Calculated properties

Cl diffusion along the Σ19 (116)[1-10] symmetric tilt grain boundary in bcc Mo
functional: PBEsol
remark: the same calculation in r2SCAN missed its lab check
migration barrier of the Cl interstitial or interstitialcy (along [1-10]): 1.28 eV
migration barrier of the Cl interstitial or interstitialcy (along [33-1]): 3.18 eV

amorphous HfO2 surface model (OH coverage = 6.7 nm⁻²), band of the O-H stretch of hydrogen-bonded OH bonded to two Hf (the lower in wavenumber of 2 such; one mode per cell) at the reacting site after the step O-HfCl3* + H2O → O-HfCl2(OH)* + HCl (earlier: HfCl4 binds at O-H and loses Cl as HCl), 1.2 nm² supercell
functional: PBEsol
remark: such values missed their lab check in r2SCAN+rVV10; one small patch, and a learned potential made the glass; the product may have lower forms
harmonic wavenumber: 2286 cm-1

Si(CH3)3–OSiH3 + H3PO4·H3O⁺ (aqueous Si–O cleavage, low-k OSG cluster model), 3 extra explicit H2O, [preassociated etchant] = 1 M, direct route, no adduct
functional: LC-ωPBE-D3(BJ)/SMD//B3LYP-D4
remark: this method missed its lab check
Gibbs energy of the transition state relative to the separated reactants (Si-O forms, Si-O breaks and 2 H transfers, 25 °C): 94.3 kJ/mol
Gibbs energy of the product complex relative to the separated reactants (25 °C): 24.2 kJ/mol

C (Fd-3m, no. 227), (Be_C + Si_C) complex, charge -1, spin 1/2, about C3v symmetry, nucleus: C with 4 C at 1.52 to 1.55 Å, 2.66 Å from the atom with the most spin, mean of 3 alike
functional: r2SCAN on HSE06 geometries
net spin on the atom (in its Voronoi cell): 0.013 electrons

Al3O3N glass, reaction Al-N + NH3 → Al-NH2 + H-N of one molecule with one Al-N bond, for cleavage of one typical Al–N bond of length 1.92 Å, Al center bound to 2 O and 2 N, departing N bound to 4 Al, angles at N of 100°, 101° and 113° to the bond
functional: r2SCAN+rVV10
remark: a learned potential made the glass; other bonds change too; rough, as the saddle's unstable mode wasn't resolved; includes a lasting rearrangement of the glass
zero-point correction to the transition-state energy (relative to the free gas and the empty glass): 0.06 eV

transition state for diffusion of B into the ferromagnetic Ni(100) surface, B areal density 1.8 nm⁻², path endpoints: lowest-energy subsurface sites ≤ 2.15 Å and 2.15–4.3 Å deep
functional: rev-vdW-DF2
remark: a whole plane shifted sideways, so it may depend on the slab's size; the saddle leads to a state with a displaced host atom
vibrational frequency of B in the fixed host (lower of two modes across the path): 488 cm⁻¹
vibrational frequency of B in the fixed host (higher of two modes across the path): 726 cm⁻¹

SiH2CH3 adsorbed on Si-terminated IrSi(011) (axes b < a < c) precovered with 19.1 Ir per nm², 1.57 nm² surface supercell
functional: RPBE//rev-vdW-DF2
remark: the same calculation in rev-vdW-DF2 missed its lab check on clean surfaces; an adsorbed state may be short-lived
formation energy (against CH4(g), SiH4(g) and H2(g)): -0.52 eV
change in adsorption energy from the clean surface (positive if weaker): 0.06 eV

hydroxylated β-Ga2O3(010) surface with 5.8 terminal and 5.8 bridging OH groups per nm², Cl atom (in Cl5Si2; bonded to Si; one of 4 alike) of the adsorbed product of the step O-H* + Si2Cl6 → O-Si(SiCl3)Cl2* + HCl (SiCl3 = trichlorosilyl), adsorption density 0.73 nm⁻²
functional: r2SCAN ΔSCF on r2SCAN+rVV10 geometries
remark: its lab check passed, but had no case like this; the product may have lower forms
core-level Cl 2p3/2 binding energy (from the vacuum level of the adsorbate-free surface, calibrated to one measured line): 204.99 eV

reaction Ni(CH2CHCH)* → Ni* + CH2CHCH* on Ni-terminated δ-Ni2Si(100) (axes b < a < c) precovered with 8.6 SiCl per nm², 1.05 nm² surface supercell
functional: r2SCAN+rVV10//rev-vdW-DF2
remark: the same calculation in rev-vdW-DF2 missed its lab check on clean surfaces' barriers; the layer rearranges into a lower form than its reference; the surface itself rearranges; the layer rearranges into a higher form than its reference, and a lower one may exist; the layer has a lower arrangement that the search missed; the barrier may be far too high, as the path may not begin at the reactant's lowest pose; the saddle has no imaginary mode on a rigid slab
reverse activation barrier from the separately adsorbed products: 0.75 eV

Hf0.5Zr0.5O2:Ca (Pca2₁, 6.25% cation-site substitution, 3.12% of O sites vacant for charge balance), epitaxially strained to the (111) plane of the polar phase at +2% biaxial strain, in its own lowest-energy orientation, single Hf15Zr15Ca2O62 SQS
functional: HSE06 on r2SCAN+rVV10 geometries
remark: not checked against measurements
energy relative to the polar Pca21 film: 0.0 meV per formula unit

Si46N32C26H28 model of a-SiCN:H at 21 at% H, reaction Si-C + H2 → Si-H + H-C of one molecule with one Si-C bond, single site selected for a low product, r(Si–C) = 1.9 Å, 2 N + 2 C on the attacked Si, 3 Si on the leaving C, angles to the bond 110°/117°
functional: transition-state theory on r2SCAN+rVV10
remark: not checked against measurements; the glass is a bond-switching model; other bonds change too; this glass's gap and easiest reactions may be those of defects; no tunnelling or back reaction
log10 of the rate constant in s⁻¹ (once the molecule is beside the bond, 400 °C): 0.9
log10 of the rate per bond in s⁻¹ (in equilibrium with the gas at 1 bar, 400 °C): -12.2
log10 of the rate constant in s⁻¹ (once the molecule is beside the bond, 900 °C): 6.1
log10 of the rate per bond in s⁻¹ (in equilibrium with the gas at 1 bar, 900 °C): -4.0

aqueous complex formation ([Zr(OH)2(H2O)6]^2+ + C9H7NO = [Zr(C9H6NO)(OH)(H2O)4]^2+ + 3 H2O), ligand, in any protonation state: 8-hydroxyquinolinate
functional: LC-ωPBE-D3(BJ)/SMD//B3LYP-D4 with no outer waters
remark: not checked against measurements, and ωB97M-V/SMD's mean absolute error on binding constants is 9.3 log units
log10 of the equilibrium constant at 25 °C: 9.8

rutile GeO2 (P42/mnm), Mo on Ge's site, net spin 0 μB at charge +2 and 1 μB at charge +1
functional: DD-r2SCAN
remark: such barriers missed their lab check, and real ones can be far lower
classical capture barrier from the configuration-coordinate curves (electron capture at charge +2): 1.54 eV
Marcus capture barrier (electron capture at charge +2): 1.98 eV
classical capture barrier from the configuration-coordinate curves (hole capture at charge +1): 0.02 eV
Marcus capture barrier (hole capture at charge +1): 0.00 eV

(101) surface of α-cristobalite SiO2 with 4.9 Q³ silanols/nm², gain peak (mostly the symmetric C-H stretch of CH3 bonded to C) in the infrared difference spectrum (after less before, reacting groups only, field normal to the surface, 20 cm-1 line width) of the step O-H* + Hf(MeCp)2Me(OMe) → O-Hf(MeCp)Me(OMe)* + MeCpH, 1.6 nm² supercell
functional: r2SCAN+rVV10
remark: such values missed their lab check in r2SCAN+rVV10; the product may have lower forms
harmonic wavenumber: 3015 cm-1

amorphous HfO2/amorphous SiO2 stack sandwiched between TiN(001) electrodes with 1.7 additional oxygen atoms/nm², O atom (bonded to 3 Hf at 2.07 to 2.45 Å and 1 Ti at 2.10 Å; 3.3 Å from the defect's centre; 2.0 Å into the amorphous HfO2 from the electrode's outer plane) at interstitial H (4.0 Å into the amorphous HfO2 from the electrode's outer plane) in a stack
functional: r2SCAN ΔSCF
remark: atoms' shifts narrowly missed their lab check; one small model of the interface; the stack has a lower, rebuilt form; includes a wider rearrangement of the stack
core-level O 1s binding-energy shift (relative to the same atom without the defect): -0.35 eV

ordered In0.5Al0.5P (P-4m2, no. 115), Na_Al
functional: r2SCAN
unpaired electrons (charge -1): 1
unpaired electrons (charge -2): 0.0

fluorinated wurtzite ZnO(10-10), with 11.9 F per nm², Cl atom (in BCl2; bonded to B; one of 2 alike) of reacted BCl3 (split into BCl2 (on O) and Cl (on Zn)), coverage 0.75 per nm²
functional: HSE06 ΔSCF on r2SCAN+rVV10 geometries
remark: not checked against measurements; the surface is metastable, as it has a lower form; other products may be lower
core-level Cl 2p3/2 binding-energy shift (relative to Cl bonded to B in gaseous BCl3): -0.38 eV

baddeleyite (ZrO2), (N_O + Si_Zr) complex, charge 0, spin 1/2, on the O site with 4 Zr at a mean 2.21 Å, about C1 symmetry, nucleus: O with 3 Zr at 2.04 to 2.12 Å, 2.64 Å from the atom with the most spin
functional: HSE06
remark: this charge is never the stable one
principal ¹⁷O hyperfine value (smallest in size): -0.95 MHz
principal ¹⁷O hyperfine value (middle in size): -1.41 MHz
principal ¹⁷O hyperfine value (largest in size): -6.75 MHz
core-polarization part of the isotropic ¹⁷O hyperfine coupling: 1.23 MHz

the reaction Al(N(CH3)2)3Cl* → Al(N(CH3)2)3* + Cl* on Al/Cu-terminated η2-CuAl(001) (axes b < c < a)
functional: r2SCAN+rVV10//rev-vdW-DF2
remark: the same calculation in rev-vdW-DF2 missed its lab check
activation barrier from the adsorbed reactant: 1.29 eV

Pca2_1 Hf0.5Zr0.5O2 (010) slab in vacuum (6 cation layers), P ∥ c, alt. Hf/Zr planes, O swapped for NH on both sides, 1 per side per 27 Å²
functional: r2SCAN+rVV10
remark: not checked against measurements; the bare film is only metastable; sensitive to the arrangement of H
change in ionisation energy from the bare film (from the bulk band edge, mean of both faces): -0.84 eV

the aqueous cleavage of the Si-C bond of SiF3-CH2Cl (a cluster model of a low-k film, as made or after a plasma) by HF2⁻, 3 further explicit waters, etchant at 1 mol/L, associative path
functional: r2SCAN-D4/SMD//B3LYP-D4
remark: this method missed its lab check
Gibbs energy barrier at 25 °C (largest rise from the reactants or any minimum reached first): 75.4 kJ/mol
log10 of the Eyring rate per bond in s⁻¹ (25 °C, 1 mol/L of etchant): -0.4

KNbO3(001) thin-film capacitor (polar tetragonal P4mm phase) with TiN(001) electrodes at zero bias (short circuit), 16 cation planes thick, ending in NbO2 below and KO above, rock-salt TiN strained to fit the film, started as one domain, polarized away from the top interface
functional: r2SCAN+rVV10
remark: not checked against measurements; the electrode is strained by up to 6.0%; carriers spilled into the film in r2SCAN+rVV10, so barriers and fields reflect a pinned band edge, not the interface
out-of-plane zero-field polarization of the structure in the film's middle: 35.8 μC/cm²

bare Cu(110), band of the rock of CH3 bonded to Si (the higher in wavenumber of 2 such; 3 modes per cell) at the reacting site after the step SiMe3(NMe2) → SiMe3* + NMe2*, 1.1 nm² cell
functional: r2SCAN+rVV10
remark: such values missed their lab check in r2SCAN+rVV10; the product may have lower forms
harmonic wavenumber (intensity-weighted mean): 822 cm-1
harmonic wavenumber with D in place of H: 674 cm-1

W substituting for Hf at the 180° domain wall on (010) in ferroelectric orthorhombic (Pca2_1) HfO2, defect of charge +2 at (0, 0, 0) in paraelectric parent coordinates, one per 53 Å² of wall, tetragonal pattern unreversed, polar layers unshifted, oxygen staying within its cation tetrahedron as the wall advances
functional: LDA on r2SCAN+rVV10 geometries
remark: not checked against measurements; uncorrected for its images' field, which can attract the wall; may be far too low, as this method favours a form midway through the step
barrier for the wall to step through the defect (easier direction): 0.464 eV
barrier for the wall to step through the defect (harder direction): 0.630 eV